Simulation summary

formula  space group  system  theory  remark  formation enthalpy [eV/atom]  observed
CaSi2  Fm-3m  -  vdW-DF  -  0.39  CaSi2 (C12, R-3m): formation enthalpy -151 kJ/mol (298 K)
Ni2AuSn  Fm-3m  -  MACE-MPA-0 (machine-learned potential)  -  -0.11  -
AuBi3  P4/mmm  -  optB88-vdW  doubtful: it includes the strain energy of another functional's geometry  0.14  -
Sr4As2O  I4/mmm  -  PBEsol  doubtful: it includes the strain energy of another functional's geometry  -1.64  -
YSc2In2N5  Imm2  -  PBEsol  doubtful: it includes the strain energy of another functional's geometry  -1.09  -
PbZn3Te4  P3m1  -  SevenNet-l3i5+D3(BJ) (machine-learned potential)  -  -0.32  -
AuIn8Sb  C222  -  rSCAN  doubtful: it includes the strain energy of another functional's geometry  -0.08  -
Pb2ZnSe3  P3m1  -  PBEsol  -  -0.39  -
BaSrHfPbO6  F-43m  -  PBEsol  -  -2.63  -
Ba2HfZrO6  P4/mmm  -  SevenNet-0 (machine-learned potential)  -  -3.35  -
WGa2  P6_3/mmc  -  PBE  doubtful: it includes the strain energy of another functional's geometry  0.59  -
PbNbO3  Pm-3m  -  SevenNet-l3i5 (machine-learned potential)  -  -1.92  -
Al2PN  R3m  -  r2SCAN  doubtful: it includes the strain energy of another functional's geometry  -0.79  -
Na2TaAsO6  R-3  -  PBEsol  doubtful: it includes the strain energy of another functional's geometry  -2.10  -
LiTiAg2  Fm-3m  -  PBE  doubtful: it includes the strain energy of another functional's geometry  0.04  -
Sc2GaN3  Immm  -  PBE  -  -1.22  -
MoSnS4  P2/m  -  r2SCAN+rVV10  -  -0.58  -
CO2  P6_222  -  SevenNet-l3i5+D3(BJ) (machine-learned potential)  -  -0.63  -
TaSi2C3  P3m1  -  MACE-MPA-0 (machine-learned potential)  -  -0.05  -
tetragonal AgNbO3  -  -  LDA  doubtful: it includes the strain energy of another functional's geometry  -2.16  -
Cd5HgSe5Te  P3m1  -  WC  doubtful: it includes the strain energy of another functional's geometry  -0.46  -
Hf4Se3S5  Cm  Cm-ordered, unlike-pair fraction 50%  r2SCAN+rVV10+SOC  doubtful: it includes the strain energy of another functional's geometry  -1.75  -
SrPbAsI  Pmm2  -  PBEsol+D3(BJ)  -  -0.65  -
GePb3C3Sn  Pmm2  -  LDA  doubtful: it includes the strain energy of another functional's geometry  1.15  -